- the reaction Ru(PhEt)(chd)* → Ru(chd)* + PhEt* on Ru(10-15) precovered with 5.9 O per nm², 1.69 nm² cell, PhEt: ethylbenzene, chd: 1,3-cyclohexadiene: rev-vdW-DF2 (remark: this method missed its lab check on clean surfaces' barriers; the layer rearranges into a higher form than its reference, and a lower one may exist; the search may have missed a lower arrangement of the layer; the clean surface's value is doubtful; the top lies below the separated reactants or products) energy of the transition state less that on the clean surface, both relative to the gas 2.10 eV
- the reaction HCOOH* → HCO* + OH* on Ir(111) precovered with 3.1 acac per nm², 1.61 nm² cell, acac: acetylacetonate: RPBE//rev-vdW-DF2 (remark: the layer has a lower arrangement that the search missed; counts from the reactant's rearranged layer; the top may be too high, as its layer is in a higher form than the reactant's; the search may have missed a lower arrangement of the layer; it binds differently on the clean surface; the clean surface's cell may differ in width) energy of the transition state less that on the clean surface, both relative to the gas 1.37 eV